Calculated properties

| Formula | Symmetry | System | Functional | Remark | Result |
|---|---|---|---|---|---|
| hydrogen interstitial (H_i) in the vicinity of the SiO₂–4H-SiC(112̄0) interface | - | 2.2 Å from interface 1 in a-SiO₂, bonded to 1 O for q = +1 and to 1 O for q = -1 | r²SCAN | one site in one model; includes a wider rearrangement of the stack; the defect moves or rebonds away from this site; the H stays a proton, with its electrons on the stack's own atoms; its depth differs with its charge; the same calculation in HSE06 missed its lab check | thermodynamic transition level ε(+1/-1) relative to the 4H-SiC valence band maximum 2.45 eV |
| wurtzite Zn0.67Mg0.33O with Li on 4.17% of the cation sites and compensating vacancies on 2.08% of the O sites | - | stress-free, one quasi-random Zn30Mg16Li2O47 cell, lowest unconstrained path found for polarization reversal in 48 formula units | r²SCAN | not checked against measurements; its saddle is one of uniform reversal | polarization reversal barrier 45.1 meV per formula unit |
| pristine InP(110) surface | - | etch step CF3I(g) → CF3 (on 1 In) + I (on 1 P) (CF3I breaking its C-I bond), surface unit cell of 1.47 nm² | ωB97M-V//r2SCAN+rVV10 | not checked against measurements | ΔE_ads before reaction (negative if bound) -0.59 eV; reaction energy from the separated reactants to the product -0.73 eV |
| AlN | - | silicon–yttrium complex (Si_{Al}–Y_{Al}), charge 0, spin 1/2, about C1 symmetry, nucleus: N with 1 Si at 1.81 Å and 3 Al at 1.90 to 1.96 Å, 1.81 Å from the atom with the most spin | PBEsol on HSE06 geometries | - | ¹⁴N isotropic hyperfine coupling constant 48.8 MHz; dipolar hyperfine coupling T of ¹⁴N (A∥ = A_iso + 2T) 2.23 MHz; ¹⁴N nuclear quadrupole coupling constant 0.90 MHz; spin density integrated over the atom's Voronoi cell 0.071 electrons |
| zinc-blende SiGe | F-43m | B on Ge's site next to interstitial F, an ordered alloy, charge -1, spin 1/2, about Cs symmetry, nucleus: Si with 4 Ge at 2.38 to 2.40 Å, 5.54 Å from the atom with the most spin, mean of 2 alike | DD-PBE0 on HSE06 geometries | this charge is never the stable one; probably depends on the cell's size; the isotropic part lacks core polarization | ²⁹Si isotropic hyperfine coupling constant -28.0 MHz; anisotropic ²⁹Si hyperfine constant b (A∥ = a + 2b) -2.05 MHz |
| third saddle point on the path by which the H₂PO₄⁻ anion cleaves the Si–N bond of the silicon nitride model compound Si(NH₂)₂F-N(SiH₃)₂ in water | - | 3 further explicit waters, etchant at 1 mol/L, associative path; at this point: Si-O forms and H transfer | B3LYP-D4/C-PCM | - | Si–N distance to the leaving group 1.737 Å; imaginary-mode frequency ν_i (magnitude) 60 1/cm; d(Si–O) of the forming bond 2.941 Å; forming bond–leaving group bond angle 175 ° |
| α-Al₂O₃ | - | magnesium–yttrium complex (Mg_{Al}–Y_{Al}), charge +2, spin 3/2, about C1 symmetry, nucleus: O with 3 Al at 1.89 to 2.14 Å, with the most spin | r2SCAN on HSE06 geometries | - | ¹⁷O quadrupolar coupling constant C_Q -9.96 MHz; spin density integrated over the atom's Voronoi cell 0.633 electrons |
| ordered GeSe₀.₂₅S₀.₇₅ | P1̄ | hafnium incorporated on the germanium sublattice, chemically ordered alloy, 2i site, 3 S neighbors, mean bond length 2.44 Å | DD-RSH-CAM | a less sure level | full width at half maximum of the emission band at 300 K for hole capture at charge +1 0.25 eV |
| the gas-phase dissociation ZrCpF2 → ZrCpF + F | - | - | CCSD(T)//ωB97X-D3(BJ) | not checked against measurements | energy required to break the bond at T = 0 K 6.73 eV |
| an adatom of Te on free-standing monolayer 2H-WSe2 | - | - | HSE | - | stable charge state at midgap Fermi level 0.00 e; only stable charge state 0.00 e |
| amorphous mixed oxide of indium, gallium and zinc in the atomic proportions 2:3:1 | - | Ga atom (bonded to 4 O at 1.80 to 1.90 Å), quenched structure 8, no defects | r2SCAN with semicore states | such values missed their lab check; a learned potential made the glass; the sign means little, as η is near 1 | ⁷¹Ga quadrupolar coupling constant C_Q 15.3 MHz |
| the reaction SiHCl3* → SiCl3* + H* on Ru/Si-terminated CsCl-type RuSi(110) precovered with 12.3 O per nm² | - | 0.97 nm² cell | r2SCAN+rVV10//rev-vdW-DF2 | the same calculation in rev-vdW-DF2 missed its lab check on clean surfaces' barriers; the layer has a lower arrangement that the search missed; the barrier may be too high, as the path starts above the reactants' lowest state; the surface itself rearranges; counts from the reactant's rearranged layer; the top may be too high, as its layer is in a higher form than the reactant's; the search may have missed a lower arrangement of the layer; may include a further rebuilding of the surface; the clean surface's value is doubtful | E_TS(covered) − E_TS(clean), both relative to the gas phase 1.52 eV |
| amorphous indium-zinc oxide (1:2 In:Zn) | - | O atom (bonded to 1 In and 3 Zn; 3.89 Å from the defect) at interstitial H (charge +1; as a hydroxyl; nearest metals Zn at 2.3 Å, Zn at 2.4 Å, In at 2.5 Å, Zn at 2.5 Å and Zn at 2.6 Å) | LAK on r2SCAN geometries | such values missed their lab check; a learned potential made the glass | ¹⁷O quadrupolar coupling constant C_Q -3.00 MHz |
| third transition state in the aqueous cleavage of the Si-N bond of Si(NH2)F2-N(SiH3)2 (a cluster model of silicon nitride) by F⁻ with NH4⁺ | - | 3 further explicit waters, etchant at 1 mol/L, its parts already together, associative path; at this point: Si-O forms and H transfer | ωB97M-V/SMD//B3LYP-D4 | - | Wiberg bond index of the Si–N bond to the leaving group 0.72; q_IAO(central Si) 1.94 e; charge of the departing N atom in the intrinsic atomic orbital basis -1.34 e; Wiberg bond order of the Si–O bond being formed 0.06 |
| Cu | Fm3̄m | ordered Nb-for-Cu substitution (1 per 16 Cu sites), neutral Im-3m Cu₁₅Nb cell | GGA-PBEsol | - | average lattice constant a (per host unit cell) 3.614 Å |
| Ta₂C | P3̄m1 | rhenium impurity atoms dissolved, rich limits from the elemental reference phases or the onset of spontaneous vacancy formation, neglecting secondary compound phases | r²SCAN | not checked against measurements | equilibrium activation energy for diffusion by the interstitial mechanism, relative to its most stable site (Ta-rich limit) 8.80 eV; equilibrium activation energy for diffusion by the interstitial mechanism, relative to its most stable site (C-rich limit) 9.89 eV |